Computed values

With PET-OMAD-S+D3(BJ) (machine-learned potential), we obtain for InTe (space group R-3m) (-2.4% biaxial strain in the (0001) plane, other dimensions held) an E(ε) − E(0) of 8.914 meV per atom and a half-trace of the in-plane stress tensor (compression negative) of -1.870 GPa.

With PBEsol, we obtain for orthorhombic Cu2CdHfSe2Te2 (space group Fmm2) (biaxially strained by -0.5% in the (001) plane) an E(ε) − E(0) of 0.225 meV per atom and a half-trace of the in-plane stress tensor (compression negative) of -0.275 GPa.

Calculations on tetragonal MnGaGe (space group P4/nmm) (under uniaxial strain of -2.4% in the [100] direction) with r²SCAN (remark: doubtful) yield an E(ε) − E(0) of 2.094 meV per atom.

With LDA, we obtain for rhombohedral MgCd4S2Se3 (space group R3m) (under uniaxial strain of -1.5% in the [0001] direction) an E(ε) − E(0) of 1.200 meV per atom and a uniaxial stress (+ tensile, − compressive) of -0.979 GPa.

With CHGNet 0.3.0 (machine-learned potential), we obtain for half-Heusler ErPtBi (biaxially strained by -2% in the (001) plane) an E(ε) − E(0) of 4.253 meV per atom and a half-trace of the in-plane stress tensor (compression negative) of -1.416 GPa.

Calculations on TiSiC2 (space group R3m) (-1% biaxial strain in the (0001) plane) with SevenNet-l3i5 (machine-learned potential) yield an E(ε) − E(0) of 2.526 meV per atom and a half-trace of the in-plane stress tensor (compression negative) of -3.469 GPa.

Calculations on RuN2 (space group Pnnm) (+4.5% uniaxial strain along [001]) with r²SCAN yield an E(ε) − E(0) of 19.76 meV per atom and a uniaxial stress (+ tensile, − compressive) of 15.07 GPa.

Calculations on KRb3Pt2H4 (space group P-4m2) (-2.4% uniaxial strain along [100]) with r²SCAN yield an E(ε) − E(0) of 1.344 meV per atom and a uniaxial stress (+ tensile, − compressive) of -0.687 GPa.

With PET-OMat-S (machine-learned potential), we obtain for orthorhombic Ti2Rh4SiGe (space group Cmmm) (biaxially strained by -0.75% in the (001) plane) an E(ε) − E(0) of 2.097 meV per atom and a half-trace of the in-plane stress tensor (compression negative) of -3.200 GPa.

Calculations on triclinic Zn2Ge2P2SbAs (space group P1) (biaxially strained by +0.8% in the (001) plane) with r²SCAN yield an E(ε) − E(0) of 1.021 meV per atom and a half-trace of the in-plane stress tensor (compression negative) of 0.896 GPa.

With r²SCAN, we obtain for NiAs-type MgTe ((11-20) biaxial strain, ε_∥ = +3%, ε_⊥ = 0) an E(ε) − E(0) of 16.29 meV per atom and a half-trace of the in-plane stress tensor (compression negative) of 3.081 GPa.

Calculations on stannite Cu2ZnGeS4 (space group I-42m) (under uniaxial strain of +1.6% in the [001] direction) with MACE-MPA-0+D3(BJ) (machine-learned potential) yield an E(ε) − E(0) of 0.685 meV per atom and a uniaxial stress (+ tensile, − compressive) of 0.761 GPa.

Calculations on rhombohedral Ca2AsPS6 (space group R3) ((0001) biaxial strain, ε_∥ = +1%, ε_⊥ = 0) with MACE-MPA-0+D3(BJ) (machine-learned potential) yield an E(ε) − E(0) of 1.354 meV per atom and a half-trace of the in-plane stress tensor (compression negative) of 0.913 GPa.

With Stillinger-Weber (force field), we obtain for zinc-blende CdSe (space group F-43m) (-1% uniaxial strain along [110]) an E(ε) − E(0) of 0.710 meV per atom and a uniaxial stress (+ tensile, − compressive) of -0.824 GPa.

Calculations on β-GaSe (space group P63/mmc) (biaxially strained by +2% in the (10-10) plane) with rVV10 yield an E(ε) − E(0) of 3.978 meV per atom and a half-trace of the in-plane stress tensor (compression negative) of 1.173 GPa.

Calculations on trigonal Se (space group P3121) (+1.6% biaxial strain in the (11-20) plane) with PBEsol+D3 (remark: doubtful: it relaxed to a cell whose proportions differ from the given one's by over 8%) yield an E(ε) − E(0) of 3.228 meV per atom and a half-trace of the in-plane stress tensor (compression negative) of 1.471 GPa.

Calculations on monoclinic AgBS2 (space group C2/c) (biaxially strained by -1% in the (001) plane) with r²SCAN+D3(BJ) (remark: doubtful: it relaxed to a cell whose proportions differ from the given one's by over 8%) yield an E(ε) − E(0) of 1.124 meV per atom and a half-trace of the in-plane stress tensor (compression negative) of -0.987 GPa.

With PBEsol, we obtain for KLa2NbO6 (space group C2/m) (-1% biaxial strain in the (001) plane) an E(ε) − E(0) of 1.984 meV per atom and a half-trace of the in-plane stress tensor (compression negative) of -2.090 GPa.

With rigid-ion Morse (force field), we obtain for scrutinyite-type SnO2 (strained +5.4% in shear between [010] and [100]) an E(ε) − E(0) of 14.65 meV per atom and a shear stress τ of 7.290 GPa.

With r²SCAN, we obtain for orthorhombic BaAsF (space group Cmcm) (biaxially strained by -2% in the (001) plane) an E(ε) − E(0) of 6.712 meV per atom and a half-trace of the in-plane stress tensor (compression negative) of -2.283 GPa.

Calculations on wurtzite BN ((11-20) biaxial strain, ε_∥ = +1%, ε_⊥ = 0) with PBEsol yield an E(ε) − E(0) of 3.602 meV per atom and a half-trace of the in-plane stress tensor (compression negative) of 10.17 GPa.

Calculations on orthorhombic Ba6NaCd2In3 (space group Immm) (biaxially strained by +2% in the (010) plane) with PET-OMAD-S (machine-learned potential) yield an E(ε) − E(0) of 1.984 meV per atom and a half-trace of the in-plane stress tensor (compression negative) of 0.411 GPa.

Calculations on tetragonal ordered AlAs0.5Sb0.5 (space group P-4m2) ((001) biaxial strain, ε_∥ = +2.4%, ε_⊥ = 0) with rSCAN yield an E(ε) − E(0) of 12.77 meV per atom and a half-trace of the in-plane stress tensor (compression negative) of 3.148 GPa.

With MACE-MPA-0 (machine-learned potential), we obtain for Ag2GaBSSe3 (space group P1) (+1% biaxial strain in the (001) plane) an E(ε) − E(0) of 0.690 meV per atom and a half-trace of the in-plane stress tensor (compression negative) of 0.504 GPa.